First-principles data

Q: What does r2SCAN meta-GGA give for In3BP4 (#25) (with the lattice vectors of Ga3BP4)?
A: The mean distance to the nearest neighbour is 2.147 Å and the mean distance from the In site to its 4 nearest neighbours is 2.388 Å.

Q: What does DFT (PBEsol) give for Na2YScSe4 (P2/m)?
A: The bulk modulus is 44 GPa.

Task: estimate the MACE-MPA-0 (machine-learned potential) result for Al2Ga2P3Sb (#160).
Answer: bulk modulus 74 GPa

Task: estimate the DFT (PBEsol) result for indium gallium aluminum arsenide (In4Ga3AlAs8) (#115).
Answer: volume 25.3 Å³ per atom

Q: What does r2SCAN meta-GGA give for CdSbAs (#156)?
A: The volume is 25.0 Å³ per atom.

Task: estimate the DFT (PBEsol) result for cesium potassium sulfide (CsKS) (#166).
Answer: electron effective mass 0.35 electron masses

Q: What does CAM-B3LYP give for Fe2LiIO6 (#146)?
A: The calculated band gap is 6.19 eV.

Task: estimate the HSE06 hybrid DFT result for Ga2In3P3Sb2 (#160) (uniaxial strain ∥ [1-100]: +1%).
Answer: volume 27.1 Å³ per atom

Q: What does r2SCAN+rVV10 give for CrMo2S2Se4 (#156) (remark: not the ground state; doubtful)?
A: The formation energy is -0.70 eV per atom.

Q: What does DFT (PBEsol) give for Mg2GeO4 (Imma)?
A: The static dielectric constant is 9.8.

Task: estimate the SevenNet-l3i5 (machine-learned potential) result for MoFe2GaN (P4/mmm) (remark: without LO-TO splitting).
Answer: highest zone-center phonon 581 cm⁻¹

Task: estimate the DFT (PBEsol) result for tantalum tungsten vanadium carbide (Ta2WVC2) (#6).
Answer: longitudinal speed of sound in a polycrystal 5.889 km/s, transverse speed of sound in a polycrystal 3.316 km/s and elastic Debye temperature 472.6 K

Q: What does PET-OMAD-S (machine-learned potential) give for BSi2P (#122)?
A: The shear modulus (Hill average) is 83.99 GPa, the Young's modulus (Hill average) is 203.7 GPa, the elastic constant C11 is 203.4 GPa, the elastic constant C12 is 77.08 GPa, the elastic constant C13 is 76.26 GPa and the elastic constant C33 is 198.1 GPa.

Q: What does DFT-LDA give for SnHfS2Te2 (#164)?
A: The formation energy is -0.69 eV per atom.

Task: estimate the PET-OMat-S (machine-learned potential) result for ordered NbSe0.75S0.25 (#187) (15 GPa).
Answer: lowest optical phonon at the zone centre (negative if imaginary) 93.76 cm⁻¹

Task: estimate the optB88-vdW result for intermetallic YScPdZn (#38) (remark: doubtful: it includes the strain energy of another functional's geometry).
Answer: formation energy -0.62 eV per atom

Task: estimate the HISS result for intermetallic TiAgZnGa (#99).
Answer: volume 15.7 Å³ per atom

Experiment gives CePdSb (phase not stated) an ordered moment of 0.9 μB (for Ce, low temperature).
Q: What does r2SCAN meta-GGA give for cerium palladium antimonide (CePdSb) (#194)?
A: The density of states within about 0.2 eV of the Fermi level is 0.483 states/eV per atom, the spin polarisation near the Fermi level is 62.71 % and the largest spin moment on one atom is 0.999 μB.

Task: estimate the r2SCAN meta-GGA result for Mg5SSe3Te (#160).
Answer: hole mass (harmonic mean over directions) 0.521 m_e

Q: What does r2SCAN+rVV10 give for Zr3CoZn2 (P4/mmm) (remark: not the ground state; doubtful)?
A: The density of states within about 0.2 eV of the Fermi level is 0.558 states/eV per atom.

Q: What does rVV10 give for PNO (#9)?
A: The volume is 12.6 Å³ per atom.

Task: estimate the DFT-LDA result for magnesium aluminum selenide (MgAl2Se4) (#82).
Answer: electron effective mass 0.20 electron masses

Task: estimate the r2SCAN meta-GGA result for WCs2O2S2 (#15) (-2.25% isotropic strain within the (001) plane) (remark: without LO-TO splitting).
Answer: highest zone-center phonon 905 cm⁻¹

Q: What does HSE06+BSE give for Lu2HfO5 (C2/c) (remark: doubtful)?
A: The binding energy of the lowest direct exciton is 0.610 eV and the refractive index at 589 nm with excitons is 2.057.

Task: estimate the SCAN result for intermetallic Ti2Cu2InGa (#187).
Answer: density of states within about 0.2 eV of the Fermi level 0.833 states/eV per atom

Task: estimate the r2SCAN meta-GGA result for intermetallic W3Cu2 (#139) (remark: without LO-TO splitting).
Answer: highest zone-center phonon 213 cm⁻¹

Task: estimate the r2SCAN meta-GGA result for intermetallic Ti6CoCuRh4 (#139).
Answer: density of states within about 0.4 eV of the Fermi level 0.988 states/eV per atom, spin polarisation near the Fermi level 11.25 % and highest zone-centre vibration of the computed cell 277.2 cm⁻¹

Task: estimate the HSE06 hybrid DFT result for barium lanthanum copper germanide (BaLaCu2Ge2) (#99).
Answer: volume 23.9 Å³ per atom

Task: estimate the HSE06+D3 result for COSe (#160) (with the lattice vectors of COS).
Answer: calculated smallest direct gap 5.292 eV

Task: estimate the r2SCAN meta-GGA result for GaInB2N4 (#38) (uniaxial strain ∥ [010]: +1.2%).
Answer: static dielectric constant 96.5

Task: estimate the HSE06 hybrid DFT result for gold rhodium sulfide (AuRhS2) (#166).
Answer: calculated smallest direct gap 2.404 eV and hole mass (harmonic mean over directions) 0.809 m_e

Task: estimate the r2SCAN meta-GGA result for Ta2W3Mo (Amm2).
Answer: formation energy -0.12 eV per atom